DFT results

We ran SCAN on BiSi₁₅ (P1̄) (closely spaced dopants) (remark: doubtful: it includes the strain energy of another functional's geometry) and found that its interaction energy of the pair (negative for attraction) is 0.008 eV.

We ran DFT (r2SCAN) on Si₆CN₇ (Pm) (middle impurity pair) (remark: doubtful: it includes the strain energy of another functional's geometry) and found that its interaction energy of the pair (negative for attraction) is -0.097 eV.

When ZnAg₅Sb₂ (Cm) (closely spaced dopants) is calculated with DFT-PBEsol (remark: doubtful: the reference from which the result counts may be unsound), the interaction energy of the pair (negative for attraction) is 0.043 eV.

When W₄PS₅Se₂ (Cm) (middle impurity pair) is calculated with DFT (LDA) (remark: doubtful: it includes the strain energy of another functional's geometry), the interaction energy of the pair (negative for attraction) is 0.148 eV.